{"formula": "alpha-PbO2-type polymorph of TiO2 with 1 indium and 1 antimony co-substituted for titanium in every 16 formula units", "case": "lowest arrangement found, stress-free, space group P1", "xc": "r²SCAN+rVV10", "remark": "not checked against measurements; the α-PbO2-type cell's phonons weren't tested", "smallest unit cell dimension [Å]": 4.565, "length of the second-longest cell vector [Å]": 4.929, "length of the longest unit-cell vector [Å]": 5.536, "V/Z [Å3]": 31.14, "maximum atomic displacement from ideal positions [Å]": 0.20}
{"formula": "alpha-PbO2-type polymorph of TiO2 with 1 dysprosium and 1 tantalum co-substituted for titanium in every 16 formula units", "case": "lowest arrangement found, stress-free, space group P1", "xc": "r²SCAN+rVV10", "remark": "not checked against measurements; the α-PbO2-type cell's phonons weren't tested", "smallest unit cell dimension [Å]": 4.600, "length of the second-longest cell vector [Å]": 4.933, "length of the longest unit-cell vector [Å]": 5.525, "V/Z [Å3]": 31.34, "maximum atomic displacement from ideal positions [Å]": 0.36}
{"formula": "alpha-PbO2-type polymorph of TiO2 with 2 yttrium and 1 tungsten co-substituted for titanium in every 16 formula units", "case": "lowest arrangement found, stress-free, space group P1", "xc": "r²SCAN+rVV10", "remark": "not checked against measurements; the α-PbO2-type cell is partly reconstructed; the α-PbO2-type cell's phonons weren't tested", "smallest unit cell dimension [Å]": 4.629, "length of the second-longest cell vector [Å]": 4.992, "length of the longest unit-cell vector [Å]": 5.534, "V/Z [Å3]": 31.95, "maximum atomic displacement from ideal positions [Å]": 0.53}